First-principles data

Formula & Symmetry & Method & Remark & Result \\
\hline
monoclinic ordered In$_{0.25}$Ga$_{0.75}$N & Cm & r2SCAN with spin–orbit coupling & - & S (undoped, τ ∝ 1/DOS, 900 K) -754 μV K⁻¹ \\
AgCu2AsS4 & I-42m & HSE06 with spin–orbit coupling & - & S (undoped, τ ∝ 1/DOS, 600 K) -788 μV K⁻¹; S (undoped, τ ∝ 1/DOS, 900 K) -469 μV K⁻¹ \\
tetragonal RbInTe$_{2}$ & I4/mcm & r2SCAN with spin–orbit coupling & - & S (undoped, τ ∝ 1/DOS, 600 K) -960 μV K⁻¹; S (undoped, τ ∝ 1/DOS, 900 K) -648 μV K⁻¹ \\
tetragonal BaZnPF & P4/nmm & HSE06 with spin–orbit coupling & - & S (undoped, τ ∝ 1/DOS, 600 K) -963 μV K⁻¹; S (undoped, τ ∝ 1/DOS, 900 K) -653 μV K⁻¹ \\
BaTeSe & Imm2 & HSE06 with spin–orbit coupling & - & S (undoped, τ ∝ 1/DOS, 300 K) -5 μV K⁻¹; S (undoped, τ ∝ 1/DOS, 600 K) -22 μV K⁻¹; S (undoped, τ ∝ 1/DOS, 900 K) -40 μV K⁻¹ \\
tetragonal Hf$_{2}$Pt$_{2}$InSb & I$\bar{4}$2d & HSE06 with spin–orbit coupling & - & S (undoped, τ ∝ 1/DOS, 600 K) 167 μV K⁻¹; S (undoped, τ ∝ 1/DOS, 900 K) 70 μV K⁻¹ \\
LiZnSb & F-43m & r2SCAN with spin–orbit coupling & The undoped crystal's own electrons and holes change the coefficient by 10 μV/K or more up to 10¹⁸ per cm³ at 900 K, and the second set's often at heavier doping and lower temperature too. Those values hang on the gap, and on giving electrons and holes the same relaxation time. r2SCAN usually makes a gap too narrow. HSE06 gives these bands a gap of 1.17 eV & S (undoped, τ ∝ 1/DOS, 600 K) 704 μV K⁻¹; S (undoped, τ ∝ 1/DOS, 900 K) 480 μV K⁻¹ \\
tetragonal Ba$_{2}$WS$_{5}$ & I4mm & r2SCAN with spin–orbit coupling & The undoped crystal's own electrons and holes change the coefficient by 10 μV/K or more up to 10¹⁸ per cm³ at 600 K and up to 10¹⁹ at 900 K, and the second set's often at heavier doping and lower temperature too. Those values hang on the gap, and on giving electrons and holes the same relaxation time. r2SCAN usually makes a gap too narrow. HSE06 gives these bands a gap of 1.20 eV & S (undoped, τ ∝ 1/DOS, 600 K) 6 μV K⁻¹; S (undoped, τ ∝ 1/DOS, 900 K) -26 μV K⁻¹ \\
orthorhombic ordered Ga$_{0.2}$Al$_{0.8}$Sb & Imm2 & HSE06 with spin–orbit coupling & - & S (undoped, τ ∝ 1/DOS, 900 K) 238 μV K⁻¹ \\
trigonal SrMg$_{2}$BiSb & P3m1 & r2SCAN with spin–orbit coupling & The undoped crystal's own electrons and holes change the coefficient by 10 μV/K or more up to 10¹⁸ per cm³ at 900 K, and the second set's often at heavier doping and lower temperature too. Those values hang on the gap, and on giving electrons and holes the same relaxation time. r2SCAN usually makes a gap too narrow. HSE06 gives these bands a gap of 0.86 eV & S (undoped, τ ∝ 1/DOS, 600 K) 441 μV K⁻¹; S (undoped, τ ∝ 1/DOS, 900 K) 254 μV K⁻¹ \\
orthorhombic Ag$_{5}$(PO$_{4}$)F$_{2}$ & Amm2 & HSE06 with spin–orbit coupling & - & S (undoped, τ ∝ 1/DOS, 900 K) -814 μV K⁻¹ \\
trigonal CaSb$_{4}$Te$_{7}$ & P$\bar{3}$m1 & HSE06 with spin–orbit coupling & - & S (undoped, τ ∝ 1/DOS, 300 K) 78 μV K⁻¹; S (undoped, τ ∝ 1/DOS, 600 K) -58 μV K⁻¹; S (undoped, τ ∝ 1/DOS, 900 K) -74 μV K⁻¹ \\
Bi2Sn2Se5 & P-3m1 & HSE06 with spin–orbit coupling & - & S (undoped, τ ∝ 1/DOS, 300 K) -214 μV K⁻¹; S (undoped, τ ∝ 1/DOS, 600 K) -106 μV K⁻¹; S (undoped, τ ∝ 1/DOS, 900 K) -89 μV K⁻¹ \\
rhombohedral TiNb$_{3}$O$_{6}$ & R$\bar{3}$ & r2SCAN+U with spin–orbit coupling & The undoped crystal's own electrons and holes change the coefficient by 10 μV/K or more up to 10¹⁸ per cm³ at 600 K and up to 10²⁰ at 900 K, and the second set's often at heavier doping and lower temperature too. Those values hang on the gap, and on giving electrons and holes the same relaxation time. HSE06 gives these bands a gap of 1.36 eV & S (undoped, τ ∝ 1/DOS, 600 K) 305 μV K⁻¹; S (undoped, τ ∝ 1/DOS, 900 K) 165 μV K⁻¹ \\
tetragonal ordered CdSn$_{0.5}$Si$_{0.5}$As$_{2}$ & I$\bar{4}$ & HSE06 with spin–orbit coupling & - & S (undoped, τ ∝ 1/DOS, 600 K) -730 μV K⁻¹; S (undoped, τ ∝ 1/DOS, 900 K) -472 μV K⁻¹ \\
beta-FeP$_{4}$ & C2/c & r2SCAN with spin–orbit coupling & The undoped crystal's own electrons and holes change the coefficient by 10 μV/K or more up to 10¹⁸ per cm³ at 900 K, and the second set's often at heavier doping and lower temperature too. Those values hang on the gap, and on giving electrons and holes the same relaxation time. r2SCAN usually makes a gap too narrow & S (undoped, τ ∝ 1/DOS, 600 K) -110 μV K⁻¹; S (undoped, τ ∝ 1/DOS, 900 K) -54 μV K⁻¹ \\